DFT results

Al1 In3 N2 Sb2 in Cmm2 by DFT-r2SCAN → average DOS within approximately ±0.2 eV of the Fermi level 0.246 states/eV per atom
Al6 Nb1 Ti1 in P4/mmm by DFT (LDA) → average DOS within approximately ±0.2 eV of the Fermi level 0.295 states/eV per atom
Ge1 Ni1 Si1 Ti1 in Pmn21 by DFT-PBEsol → average DOS within approximately ±0.2 eV of the Fermi level 0.329 states/eV per atom
Au3 Co3 Fe2 in P4mm by DFT-PBEsol → average DOS within approximately ±0.2 eV of the Fermi level 0.779 states/eV per atom, spin polarization P close to the Fermi level -58.86 %, maximum site-projected spin moment 2.905 μB